First-principles data

Crystal  Symmetry  Case  Method  Superconducting transition temperature at a doping of 0.1 holes per atom [K]  Superconducting critical temperature T<sub>c</sub> at a hole doping of 0.1 per atom (anisotropic theory) [K]  Electron-phonon coupling constant λ at a doping of 0.1 holes per atom  Logarithmically averaged phonon frequency ω<sub>ln</sub> for hole doping of 0.1 per atom [meV]
Cu<sub>2</sub>HgSiS<sub>4</sub>  I-42m  carriers: holes, per-atom: 0.1  DFT-PBEsol  1.0  1.3  0.45  14.6
CaBe<sub>2</sub>N<sub>2</sub>  I4/mcm  carriers: holes, per-atom: 0.1  DFT-PBEsol  2.2  2.9  0.44  35.6